Simulation summary

According to r2SCAN+rVV10, wurtzite BeTe (P63mc) has a mass density of 5.06 g/cc, an energy relative to competing phases of 7 meV per atom and a cohesive energy per atom of 3.65 eV/atom. As measured, BeTe (F-43m) has a cohesive energy of 661 kJ/mol, or 3.43 eV per atom (heats of formation). As measured, BeTe (zincblende, F-43m) has a density of 5.1 g/cm³.

According to r²SCAN, silica (R-3m) has a mass density of 2.21 g/cc, an energy relative to competing phases of 30 meV per atom and a cohesive energy per atom of 6.44 eV/atom. In the lab, SiO2 (hexagonal) shows a density of 2.65 g/cm³ (298 K). In the lab, SiO2 (α-quartz, P3121) shows a cohesive energy of 6.41 eV per atom.

According to r2SCAN+U, Co3As2O6 (Pbam) has a mass density of 4.00 g/cc and an energy relative to competing phases of -22 meV per atom.

According to DFT-LDA, Hg2Ag2SiSe3S2 (P1) has a mass density of 6.70 g/cc and an energy relative to competing phases of 32 meV per atom.

According to r2SCAN+rVV10, Y5Ge4Se14 (P1) has a mass density of 5.44 g/cc, an energy relative to competing phases of 34 meV per atom and a cohesive energy per atom of 4.58 eV/atom.

At the GGA-PBEsol level, SnGa3Rh4 (P4/mmm) shows a mass density of 10.77 g/cc, an energy relative to competing phases of 43 meV per atom and a total density of states (TDOS) at E_F of 0.33 per eV per atom.

According to r²SCAN, Zr3HfC4 (Pm-3m) has a mass density of 8.03 g/cc, an energy relative to competing phases of 4 meV per atom, a cohesive energy per atom of 7.76 eV/atom and a total density of states (TDOS) at E_F of 0.12 per eV per atom.

At the r²SCAN level, BeSi3As2 (Cmc21) shows a mass density of 3.47 g/cc and a cohesive energy per atom of 4.10 eV/atom.

At the r²SCAN level, LuSc22MoSe24S24 (P1) shows a mass density of 4.20 g/cc, an energy relative to competing phases of 90 meV per atom and a cohesive energy per atom of 4.84 eV/atom.

According to r²SCAN, AlGe (P-1) has a mass density of 3.91 g/cc, an energy relative to competing phases of 51 meV per atom, a cohesive energy per atom of 3.68 eV/atom and a total density of states (TDOS) at E_F of 0.02 per eV per atom.

According to SCAN, RuTi2Mg2 (I4/mmm) has a mass density of 4.59 g/cc and a total density of states (TDOS) at E_F of 0.33 per eV per atom.

According to r²SCAN, CuNa2P (Cmcm) has a mass density of 3.01 g/cc, an energy relative to competing phases of -37 meV per atom and a cohesive energy per atom of 2.83 eV/atom.